{"formula": "the reaction BHCl* → BH* + Cl* on Ni(111)", "xc": "rev-vdW-DF2", "remark": "not checked against measurements", "energy of reaction with all species adsorbed separately [eV]": -0.30}
{"formula": "heavily Sb-doped Si3Ge (P-4m2) with 2.08% substitution on the Si sublattice (7.5×10²⁰ cm⁻³)", "case": "ordered alloy, periodic array of neutral dopants, site beside 2 Si and 2 Ge, at the undoped r2SCAN lattice, site symmetry mm2, no spin-orbit coupling", "xc": "TASK on r2SCAN geometries", "remark": "not checked against measurements; another form is close in energy, and other methods may prefer it", "Ω_cell × rms electron–dopant matrix element M_kk′ for k and k′ 0.57 Å⁻¹ apart at 0.21 eV from the band edge [eV Å³]": 13}
{"formula": "GaN(0001) with OH and H2O coadsorbed in a 3:1 ratio and occupying all top-layer Ga sites", "case": "band of the O-H stretch of hydrogen-bonded OH2 bonded to Ga (the 2nd highest in wavenumber of 5 such; one mode per cell), 1.0 nm² supercell", "xc": "PBEsol", "remark": "not checked against measurements; the slab has an unscreened polarization field; rough, from few k-points", "absolute IR intensity A per cell (E ∥ surface, both directions summed) [km/mol]": 2100}
{"formula": "orthorhombic Sb2Se3", "sg": "Pnma, No. 62", "case": "In substitutional on Sb (In_Sb), Wyckoff position 4c, coordinated by 5 Se at an average distance of 2.84 Å", "xc": "DD-RSH-CAM", "nearest-neighbour In–Se distance, charge state 0 [Å]": 2.60, "distance of the In atom from the lattice site, charge 0 [Å]": 0.43, "nearest-neighbour In–Se distance, charge state -2 [Å]": 2.93, "distance of the In atom from the lattice site, charge -2 [Å]": 0.46}
{"formula": "dissociation of cyclo[C(CH2)CHCHCHCH]* into cyclo[C(CH2)CCHCHCH]* and H* on the Si-terminated PtSi(011) surface (axes b < a < c)", "xc": "rev-vdW-DF2", "remark": "not checked against measurements", "energy of reaction with all species adsorbed separately [eV]": 0.45}
{"formula": "the gas-phase ligand exchange Cu(dmap)2 + SiH2Cl2 → Cu(dmap)Cl + SiH2ClOCH(CH2N(CH3)2)(CH3)", "case": "dmap: 1-dimethylamino-2-propoxide", "xc": "PW6B95-D3(BJ)//ωB97X-D3(BJ)", "remark": "not checked against measurements; the saddle lies below the separated products", "enthalpy of activation at 298 K (doublet pathway, from separated reactants) [kJ mol⁻¹]": -54.6}
{"formula": "C2H3⁺ → H⁺ + CH2C in the gas phase", "case": "parent molecule: vinyl radical", "xc": "ωB97M-V//ωB97X-D3(BJ)", "remark": "not checked against measurements", "energy change on dissociation at 0 K [eV]": 8.24}
{"formula": "gas-phase ion-pair formation e⁻ + C5F12 → n-C3F7⁻ + C2F5⁺ + e⁻", "case": "parent molecule: perfluoropentane", "xc": "ωB97M-V//ωB97X-D3(BJ)", "remark": "not checked against measurements", "0 K thermochemical threshold energy [eV]": 10.81}